crystal  system  theory  remark  result
bare Pnma-NiSi(010) (shortest cell edge along b)  B atom (bonded to 4 H and B) of intact adsorbed B2H6, surface coverage 0.89 nm⁻²  RPBE ΔSCF on r²SCAN+rVV10 geometries  its lab check passed, but had no case like this; the thin slab distorts; the surface is metastable, as it has a lower form; at best metastable, as a reacted form is lower; a bond of the surface opens  core-level B 1s binding energy (from the Fermi level, calibrated to one measured line) 189.39 eV
OH-terminated α-quartz SiO2(0001) with 9.7 OH nm⁻² as geminal silanols  B atom (bonded to 3 Cl, and to O of the surface) of intact adsorbed BCl3, surface coverage 0.70 nm⁻²  r²SCAN ΔSCF on r²SCAN+rVV10 geometries  its lab check passed, but had no case like this  core-level B 1s binding energy (from the vacuum level of the adsorbate-free surface, calibrated to one measured line) 198.81 eV
am-HfO2 with a surface OH concentration of 6.7 per nm²  B atom (bonded to 3 F, and to O of the surface) of intact adsorbed BF3, surface coverage 0.84 nm⁻²  HSE06 ΔSCF on r²SCAN+rVV10 geometries  its lab check passed, but had no case like this; one small patch, and a learned potential made the glass; a bond of the surface opens  core-level B 1s binding energy (from the vacuum level of the adsorbate-free surface, calibrated to one measured line) 198.55 eV
TiN(001)/a-HfO2/TiN(001) (+5.2 O/nm²)  added B atom (bonded to 3 O at 1.36 to 1.42 Å; 2.4 Å into the amorphous HfO2 from the electrode's outer plane) at interstitial B (2.4 Å into the amorphous HfO2 from the electrode's outer plane) in a stack  LAK ΔSCF on r²SCAN geometries  atoms' shifts narrowly missed their lab check; one small model of the interface; the stack has a lower, rebuilt form; includes a wider rearrangement of the stack; the oxide's binding energies are probably too high  core-level B 1s binding energy (from the Fermi level, calibrated to one measured line) 192.26 eV
orthorhombic-phase Hf0.5Zr0.5O2 with TiN(111) top and bottom electrodes and 5.6 O atoms added per nm²  added B atom (bonded to 1 O at 1.49 Å, 3 Ti at 2.18 to 2.31 Å and 1 Hf at 2.36 Å; 1.6 Å into the orthorhombic Hf0.5Zr0.5O2 from the electrode's outer plane that the polarization points towards) at interstitial B (1.6 Å into the orthorhombic Hf0.5Zr0.5O2 from the electrode's outer plane that the polarization points towards) in a stack  r²SCAN ΔSCF  atoms' shifts narrowly missed their lab check; one small model of the interface; the oxide has a head-to-head domain wall; includes a wider rearrangement of the stack; atoms move off their sites; the oxide's binding energies are probably too high  core-level B 1s binding energy (from the Fermi level, calibrated to one measured line) 188.12 eV
hydroxyl-covered (0001) face of alpha-Al2O3 bearing 15.3 bridged OH groups per square nanometre  B atom (bonded to 3 F, and to O of the surface) of intact adsorbed BF3, surface coverage 0.73 nm⁻²  r²SCAN ΔSCF on r²SCAN+rVV10 geometries  its lab check passed, but had no case like this  core-level B 1s binding energy (from the vacuum level of the adsorbate-free surface, calibrated to one measured line) 198.78 eV
gaseous boron trifluoride (BF3)  B atom (bonded to 3 F), molecule in vacuo  HSE06 ΔSCF on r²SCAN+rVV10 geometries  -  core-level B 1s binding energy (from the vacuum level, calibrated to one measured line) 202.86 eV; core-level B 1s binding-energy shift (relative to B bonded to 3 Cl in gaseous BCl3) 2.88 eV
clean Ir(111) surface  B atom (in BCl2; bonded to 2 Cl, and to Ir of the surface) of reacted BCl3 (split into BCl2 (on Ir) and Cl (on Ir)), surface coverage 0.98 nm⁻²  PBEsol ΔSCF on r²SCAN+rVV10 geometries  its lab check passed, but had no case like this; other products may be lower  core-level B 1s binding energy (from the Fermi level, calibrated to one measured line) 190.72 eV
clean W(110) surface  B atom (bonded to 3 Cl, and to 3 W of the surface) of intact adsorbed BCl3, surface coverage 0.88 nm⁻²  RPBE ΔSCF on r²SCAN+rVV10 geometries  its lab check passed, but had no case like this; at best metastable, as a reacted form is lower  core-level B 1s binding energy (from the Fermi level, calibrated to one measured line) 192.05 eV
clean a-InGaZnO4 slab  B atom (bonded to 3 Cl, and to O of the surface) of intact adsorbed BCl3, surface coverage 0.86 nm⁻²  PBEsol ΔSCF on r²SCAN+rVV10 geometries  its lab check passed, but had no case like this; one small patch, and a learned potential made the glass; partly dissociated, with a bond stretched by over 18%; at best metastable, as a reacted form is lower  core-level B 1s binding energy (from the vacuum level of the adsorbate-free surface, calibrated to one measured line) 198.87 eV
clean TiN(100) surface  B atom (bonded to 3 F, and to N of the surface) of intact adsorbed BF3, surface coverage 0.86 nm⁻²  PBEsol ΔSCF on r²SCAN+rVV10 geometries  its lab check passed, but had no case like this  core-level B 1s binding energy (from the Fermi level, calibrated to one measured line) 194.19 eV
NH2/NH-terminated β-Si3N4(0001) with 6.0 NH2 nm⁻² and 6.0 NH nm⁻²  B atom (in BClH2N; bonded to N and Cl, and to N of the surface) of the adsorbed product of the step N-BCl2* + NH3 → N-BCl(NH2)* + HCl (earlier: BCl3 binds at N-H and loses Cl as HCl), surface coverage 0.67 nm⁻²  r²SCAN ΔSCF on r²SCAN+rVV10 geometries  its lab check passed, but had no case like this; the product may have lower forms  core-level B 1s binding energy (from the vacuum level of the adsorbate-free surface, calibrated to one measured line) 195.19 eV
clean RuAl(110) surface  B atom (bonded to 3 C, and to 2 Ru of the surface) of intact adsorbed BMe3, surface coverage 1.00 nm⁻²  r²SCAN ΔSCF on r²SCAN+rVV10 geometries  its lab check passed, but had no case like this  core-level B 1s binding energy (from the Fermi level, calibrated to one measured line) 188.51 eV
clean Mo(110) surface  B atom (in B2H5; bonded to 3 H and B, and to 2 Mo of the surface) of reacted B2H6 (split into B2H5 (on Mo) and H (on Mo)), surface coverage 0.89 nm⁻²  RPBE ΔSCF on r²SCAN+rVV10 geometries  its lab check passed, but had no case like this; other products may be lower  core-level B 1s binding energy (from the Fermi level, calibrated to one measured line) 189.02 eV
clean Co(0001) surface  B atom (in B2H5; bonded to 3 H and B, and to 3 Co of the surface; one of 2 alike) of reacted B2H6 (split into B2H5 (on Co) and H (on Co)), surface coverage 1.19 nm⁻²  RPBE ΔSCF on r²SCAN+rVV10 geometries  its lab check passed, but had no case like this; other products may be lower  core-level B 1s binding energy (from the Fermi level, calibrated to one measured line) 189.00 eV
ZrO2(-111) (monoclinic, hydroxylated, bridging OH at 4.5 nm⁻²)  B atom (in B2H6; bonded to 3 H, and to O of the surface) of reacted B2H6 (rearranged), surface coverage 0.75 nm⁻²  PBEsol ΔSCF on r²SCAN+rVV10 geometries  its lab check passed, but had no case like this; other products may be lower  core-level B 1s binding energy (from the vacuum level of the adsorbate-free surface, calibrated to one measured line) 195.30 eV